First-principles data

When TaGe [Cmmm] is calculated with HSE06, the calculated Eg is 0.00 eV.

When InGaNAs [Pmc21] is calculated with HSE12s, the calculated Eg is 0.43 eV.

When Rb2PdF2Br2 [Pmm2] is calculated with optB88-vdW, the calculated Eg is 0.99 eV.

We ran GW (G0W0@HSE06) on IrPS [P213] (+1.2% strain applied along the [001] axis) and found that its calculated Eg is 2.50 eV.

We ran HSE06 on Li2CaSi [F-43m] and found that its calculated Eg is 0.59 eV.

We ran r²SCAN on MoGaO3 [P21/m] (remark: not the ground state) and found that its calculated Eg is 0.73 eV.

When SnSi3 [P3m1] (under an applied pressure of 2 GPa) is calculated with TASK, the calculated Eg is 0.47 eV.

When Er2SbO2 [I4/mmm] (in the La2SbO2 lattice) is calculated with HSE06, the calculated Eg is 0.00 eV.

When Rb2CuAuC4 [Pmmm] (under an applied pressure of 0.5 GPa) is calculated with GW (G0W0@HSE06), the calculated Eg is 3.68 eV.

When Ru2Pt [P63/mmc] is calculated with HSE06, the calculated Eg is 0.00 eV.

We ran optB88-vdW on ZnPbF6 [R-3] and found that its calculated Eg is 1.81 eV.

When NaHSe [Ama2] is calculated with RS-DDH, the calculated Eg is 4.94 eV.

We ran PBEsol on RuCuAl4 [P3m1] and found that its calculated Eg is 0.00 eV.

When Mg2Zn5Te7 [R3m] is calculated with CAM-B3LYP, the calculated Eg is 4.74 eV.

We ran HSE06 on Cd2Zn4TeSSe4 [P1] and found that its calculated Eg is 1.94 eV.

We ran HSE06 on V5Ga [P2/m] and found that its calculated Eg is 0.00 eV.